With r2SCAN meta-GGA, we obtain for Ba2YAsO6 [Fm-3m] a shear modulus of 91.9 GPa and a Young's modulus of 230 GPa. With r2SCAN meta-GGA, we obtain for ErCuAs2 [P4/nmm] a density of 8.67 g/cm³, an energy above competing phases of -19 meV/atom and a states at Fermi level of 0.19 per eV per atom. With r2SCAN+rVV10, we obtain for Li2PdO3 [C2/m] a formation energy of -1.48 eV/atom. Calculations on Tl3SbO3 [Pc] with r2SCAN+rVV10 yield a net magnetic moment of 0.00 μB/atom. With r2SCAN meta-GGA, we obtain for fcc YH2 (no spin) a formation energy of -0.80 eV/atom. In experiments on YH2 (Fm-3m), the formation enthalpy is -54 kcal/mol (298.15 K). With r2SCAN meta-GGA, we obtain for a LaTcSi(1 1 0) slab [P2_13] a work function of 2.32 eV. With r2SCAN+rVV10, we obtain for Rb2LiYCl6 [I4/m] a net magnetic moment of 0.00 μB/atom. Calculations on NbO2Br [P21/m] with HSE06 hybrid DFT yield a calculated least direct gap of 2.82 eV. With Band-to-band tunnelling model with HSE06 gap and PBE momentum matrix elements, we obtain for a 20-µm-thick zinc-blende AlGaN2 drift layer with a doping concentration of 4×10¹⁵ cm⁻³ a log10 of the tunnelling current at breakdown of -18.3 A/cm². Calculations on a crystal of ZnTe with lithium doping of 10^20.6 per cm³, thermally annealed at 600 °C following 1000 °C growth at anion share 1 under hydrogen at 10^0 bar with VASP (PBEsol) yield a log10 of the holes per cm³ of 20.34, an acceptor level of 0.0447 eV, a log10 of the compensating charge per cm³ of 19.33, a log10 of the solubility per cm³ of 21.12 and a supersaturation of -0.0998 eV. With DFT (PBE), we obtain for the (100) surface of V9Pt [P4/m] a surface energy of 2.59 J/m2. Calculations on the (001) surface of ThRhBC [P4/nmm] with r2SCAN meta-GGA yield a work function of 2.95 eV. With r2SCAN+rVV10, we obtain for Na3DyCl6 [C2] a density of 2.87 g/cm³ and an energy above competing phases of 17 meV/atom. Calculations on Tl2CaO4 [Cmcm] with HSE06 hybrid DFT yield a calculated band gap of 1.03 eV. With RPBE against the same structure, we obtain for C15 ZrIr2 (compare: structure) an energy in RPBE above the lower structure in its try's report of 96 meV per atom. Calculations on GaP (dopant: Zn, doping density: 10^18.95/cm³, growth: 1000 °C at anion share 0.45) with our DFT code (r2SCAN) yield a log10 of the holes per cm³ of 18.95, an acceptor level of 0.0431 eV, a log10 of the compensating charge per cm³ of 12.47 and a supersaturation of -0.706 eV.